According to r2SCAN, double perovskite NbScCa2O6 has an average atomic basin volume of calcium from Bader analysis of 11.6 Å3, an average atomic basin volume of scandium from Bader analysis of 8.2 Å3, an average atomic basin volume of niobium from Bader analysis of 8.8 Å3 and an average atomic basin volume of oxygen from Bader analysis of 13.6 Å3.
At the r2SCAN level, Hf3Zr3FeAl2 [P-62m] shows an average atomic basin volume of hafnium from Bader analysis of 18.5 Å3, an average atomic basin volume of zirconium from Bader analysis of 18.0 Å3, an average atomic basin volume of iron from Bader analysis of 21.2 Å3 and an average atomic basin volume of aluminum from Bader analysis of 24.4 Å3.
According to r2SCAN+rVV10, AgCuK4Sb2 [#12] has an average atomic basin volume of potassium from Bader analysis of 24.0 Å3, an average atomic basin volume of copper from Bader analysis of 27.8 Å3, an average atomic basin volume of silver from Bader analysis of 34.3 Å3 and an average atomic basin volume of antimony from Bader analysis of 50.7 Å3.
According to r2SCAN+U, CrZn2SbO6 [#11] has an average atomic basin volume of zinc from Bader analysis of 9.1 Å3, an average atomic basin volume of chromium from Bader analysis of 7.8 Å3, an average atomic basin volume of antimony from Bader analysis of 8.7 Å3 and an average atomic basin volume of oxygen from Bader analysis of 11.3 Å3.
According to r2SCAN, Y2Fe2RhIr2B4 [Fmmm] has an average atomic basin volume of yttrium from Bader analysis of 14.8 Å3, an average atomic basin volume of iron from Bader analysis of 12.4 Å3, an average atomic basin volume of rhodium from Bader analysis of 18.9 Å3, an average atomic basin volume of iridium from Bader analysis of 19.1 Å3 and an average atomic basin volume of boron from Bader analysis of 9.0 Å3.
According to r2SCAN+rVV10, In2SnBi3 [P21/m] has an average atomic basin volume of indium from Bader analysis of 25.4 Å3, an average atomic basin volume of tin from Bader analysis of 28.7 Å3 and an average atomic basin volume of bismuth from Bader analysis of 32.5 Å3.
At the r2SCAN+rVV10 level, InSr2NaI6 [#146] shows an average atomic basin volume of sodium from Bader analysis of 10.4 Å3, an average atomic basin volume of strontium from Bader analysis of 20.7 Å3, an average atomic basin volume of indium from Bader analysis of 32.3 Å3 and an average atomic basin volume of iodine from Bader analysis of 57.3 Å3.
At the r2SCAN level, RuMg2Y3 [#65] shows an average atomic basin volume of yttrium from Bader analysis of 19.6 Å3, an average atomic basin volume of magnesium from Bader analysis of 25.7 Å3 and an average atomic basin volume of ruthenium from Bader analysis of 38.9 Å3.
According to r2SCAN+rVV10, LaCa2NaSe4 [#10] has an average atomic basin volume of sodium from Bader analysis of 9.5 Å3, an average atomic basin volume of calcium from Bader analysis of 13.9 Å3, an average atomic basin volume of lanthanum from Bader analysis of 21.9 Å3 and an average atomic basin volume of selenium from Bader analysis of 38.7 Å3.
At the r2SCAN level, OsCaF6 [#148] shows an average atomic basin volume of calcium from Bader analysis of 12.0 Å3, an average atomic basin volume of osmium from Bader analysis of 12.0 Å3 and an average atomic basin volume of fluorine from Bader analysis of 16.1 Å3.
According to r2SCAN+rVV10, C4H6CdN8S2 [#14] has an average atomic basin volume of cadmium from Bader analysis of 16.3 Å3, an average atomic basin volume of carbon from Bader analysis of 8.1 Å3, an average atomic basin volume of nitrogen from Bader analysis of 12.1 Å3, an average atomic basin volume of hydrogen from Bader analysis of 5.9 Å3 and an average atomic basin volume of sulfur from Bader analysis of 25.2 Å3.
According to r2SCAN+U, Np3CaRb4O12 [#229] has an average atomic basin volume of rubidium from Bader analysis of 22.4 Å3, an average atomic basin volume of calcium from Bader analysis of 12.3 Å3, an average atomic basin volume of neptunium from Bader analysis of 13.9 Å3 and an average atomic basin volume of oxygen from Bader analysis of 14.7 Å3.
According to r2SCAN, Cu2RhLa [#59] has an average atomic basin volume of lanthanum from Bader analysis of 21.2 Å3, an average atomic basin volume of rhodium from Bader analysis of 20.8 Å3 and an average atomic basin volume of copper from Bader analysis of 14.7 Å3.
At the r2SCAN level, AgCa2F6 [#2] shows an average atomic basin volume of silver from Bader analysis of 15.1 Å3, an average atomic basin volume of calcium from Bader analysis of 11.4 Å3 and an average atomic basin volume of fluorine from Bader analysis of 14.1 Å3.
According to r2SCAN, CaGa2SnO6 [R-3] has an average atomic basin volume of calcium from Bader analysis of 12.8 Å3, an average atomic basin volume of gallium from Bader analysis of 7.4 Å3, an average atomic basin volume of tin from Bader analysis of 10.0 Å3 and an average atomic basin volume of oxygen from Bader analysis of 15.2 Å3.
According to r2SCAN, Ir5NiSc6 [#65] has an average atomic basin volume of scandium from Bader analysis of 9.6 Å3, an average atomic basin volume of nickel from Bader analysis of 17.6 Å3 and an average atomic basin volume of iridium from Bader analysis of 24.4 Å3.
At the r2SCAN level, IrAg6F12 [#148] shows an average atomic basin volume of silver from Bader analysis of 18.2 Å3, an average atomic basin volume of iridium from Bader analysis of 12.4 Å3 and an average atomic basin volume of fluorine from Bader analysis of 13.4 Å3.
At the r2SCAN level, InAg2Ca6 [#71] shows an average atomic basin volume of calcium from Bader analysis of 19.6 Å3, an average atomic basin volume of silver from Bader analysis of 50.2 Å3 and an average atomic basin volume of indium from Bader analysis of 65.5 Å3.
According to r2SCAN+rVV10, C14H10Hg2S2 [#2] has an average atomic basin volume of mercury from Bader analysis of 26.9 Å3, an average atomic basin volume of carbon from Bader analysis of 12.1 Å3, an average atomic basin volume of hydrogen from Bader analysis of 6.3 Å3 and an average atomic basin volume of sulfur from Bader analysis of 23.8 Å3.
At the r2SCAN+rVV10 level, SnY6Ge2Te3 [#12] shows an average atomic basin volume of yttrium from Bader analysis of 16.8 Å3, an average atomic basin volume of tin from Bader analysis of 40.9 Å3, an average atomic basin volume of germanium from Bader analysis of 36.4 Å3 and an average atomic basin volume of tellurium from Bader analysis of 41.4 Å3.
According to r2SCAN+rVV10, SrSbSe3 [#19] has an average atomic basin volume of strontium from Bader analysis of 18.8 Å3, an average atomic basin volume of antimony from Bader analysis of 24.3 Å3 and an average atomic basin volume of selenium from Bader analysis of 31.4 Å3.
According to r2SCAN, Pd2Sr2Ba3 [#12] has an average atomic basin volume of barium from Bader analysis of 38.7 Å3, an average atomic basin volume of strontium from Bader analysis of 40.9 Å3 and an average atomic basin volume of palladium from Bader analysis of 49.0 Å3.
According to r2SCAN, Zn2Ru4ZrGe [#123] has an average atomic basin volume of zirconium from Bader analysis of 12.1 Å3, an average atomic basin volume of ruthenium from Bader analysis of 16.9 Å3, an average atomic basin volume of zinc from Bader analysis of 11.3 Å3 and an average atomic basin volume of germanium from Bader analysis of 12.8 Å3.
According to r2SCAN, Nb2RhSi2 [P4/mbm] has an average atomic basin volume of niobium from Bader analysis of 14.0 Å3, an average atomic basin volume of rhodium from Bader analysis of 18.3 Å3 and an average atomic basin volume of silicon from Bader analysis of 14.2 Å3.